DFT results

When trigonal CaInAlF$_6$ (space group P312, no. 149) is calculated with PBEsol, the harmonic mean of the directional hole effective masses is 1.589 mₑ, the G$_{VRH}$ is 10.36 GPa, the isotropic Young's modulus in the Voigt–Reuss–Hill (VRH) scheme is 28.23 GPa, the C$_{11}$ is 74.07 GPa and the C$_{12}$ is 53.30 GPa. When monoclinic Ag$_2$GeS$_3$ (space group Cc, no. 9) (+3% biaxial strain in the (001) plane) is calculated with rMGGAC, the harmonic mean of the directional hole effective masses is 0.962 mₑ. We ran PBEsol on rhombohedral AuTaBr$_6$ (space group R-3, no. 148) (at 4 GPa) (remark: doubtful) and found that its harmonic mean of the directional hole effective masses is 0.440 mₑ. When rhombohedral Rb$_3$K$_2$LiSb$_2$ (space group R-3m, no. 166) is calculated with PBEsol (remark: doubtful), the harmonic mean of the directional hole effective masses is 1.335 mₑ. When C4H12P10S8 (space group P-1) is calculated with r2SCAN+D3(BJ), the harmonic mean of the directional hole effective masses is 0.783 mₑ, the G$_{VRH}$ is 10.05 GPa, the isotropic Young's modulus in the Voigt–Reuss–Hill (VRH) scheme is 24.62 GPa and the ν (Hill average) is 0.224. When hexagonal SnC (space group P6$_3$mc, no. 186) (-1.6% uniaxial strain along [11-20]) is calculated with PBEsol, the harmonic mean of the directional hole effective masses is 0.221 mₑ, the total energy per atom referenced to zero strain is 3.236 meV per atom and the uniaxial stress σ (positive in tension) is -3.895 GPa. We ran r2SCAN+D3(BJ) on monoclinic AlAsSe (space group P2$_1$/m, no. 11) and found that its harmonic mean of the directional hole effective masses is 0.796 mₑ, its G$_{VRH}$ is 12.53 GPa, its isotropic Young's modulus in the Voigt–Reuss–Hill (VRH) scheme is 31.44 GPa and its ν (Hill average) is 0.254. When monoclinic Li$_3$CrH$_6$ (space group C2/m, no. 12) is calculated with LDA (remark: doubtful), the harmonic mean of the directional hole effective masses is 5.699 mₑ. We ran r²SCAN on HfTiFe3Sb2 (space group Cm) (Cm order) and found that its harmonic mean of the directional hole effective masses is 0.571 mₑ and its configurational energy (R3m ordering taken as zero) is 10.89 meV per atom. We ran LAK on cubic Mg$_2$ScNbO$_6$ (space group Fm-3m, no. 225) (remark: doubtful) and found that its harmonic mean of the directional hole effective masses is 1.589 mₑ. When orthorhombic C$_4$H$_{16}$Cl$_6$N$_2$Pt (space group Immm, no. 71) (-0.8% uniaxial strain along [100]) is calculated with HSE06+D3(BJ) (remark: doubtful), the harmonic mean of the directional hole effective masses is 5.355 mₑ. We ran revTPSS on monoclinic PbBi$_2$Te$_2$Se$_2$ (space group P2/m, no. 10) (+3% uniaxial strain along [100], other dimensions held) and found that its harmonic mean of the directional hole effective masses is 0.351 mₑ. We ran PBEsol on monoclinic Ag$_2$CaI$_4$ (space group C2/m, no. 12) (remark: doubtful) and found that its harmonic mean of the directional hole effective masses is 0.510 mₑ. When monoclinic C$_8$H$_6$Se$_2$ (space group P2$_1$/c, no. 14) is calculated with LDA, the harmonic mean of the directional hole effective masses is 2.107 mₑ. Experiment gives SiC (phase not stated) a hole mass of 1 m_e. When trigonal SiC (space group P3m1, no. 156) is calculated with LDA, the harmonic mean of the directional hole effective masses is 0.597 mₑ. We ran LMBJ on monoclinic CsPbH (space group P2$_1$/m, no. 11) and found that its harmonic mean of the directional hole effective masses is 1.618 mₑ. When monoclinic RbZn$_2$Br$_5$ (space group C2, no. 5) (on the lattice of RbZn2I5) is calculated with HSE06 (remark: doubtful), the harmonic mean of the directional hole effective masses is 2.755 mₑ. We ran WC on B3 BeSe (-3% biaxial strain in the (111) plane, other dimensions held) and found that its harmonic mean of the directional hole effective masses is 0.344 mₑ, its total energy per atom referenced to zero strain is 20.87 meV per atom and its average of the two in-plane principal stresses (tension taken as positive) is -6.999 GPa. We ran PBEsol on Na5CuAs2 (space group R-3m) and found that its harmonic mean of the directional hole effective masses is 0.490 mₑ. When rhombohedral Pb$_3$SeO$_6$ (space group R-3, no. 148) is calculated with r2SCAN+rVV10, the harmonic mean of the directional hole effective masses is 0.963 mₑ. We ran r2SCAN-L on orthorhombic Mg$_3$S$_2$Te (space group Immm, no. 71) and found that its harmonic mean of the directional hole effective masses is 0.459 mₑ. When rhombohedral RbBr (space group R3m, no. 160) (on the lattice of RbCl) is calculated with r²SCAN, the harmonic mean of the directional hole effective masses is 1.286 mₑ. When trigonal Sn$_2$ZrSSe$_5$ (space group P3m1, no. 156) is calculated with HISS (remark: doubtful), the harmonic mean of the directional hole effective masses is 0.539 mₑ. We ran LMBJ on monoclinic S$_2$As$_2$O$_9$ (space group P2$_1$/c, no. 14) (at 2 GPa) and found that its harmonic mean of the directional hole effective masses is 2.406 mₑ.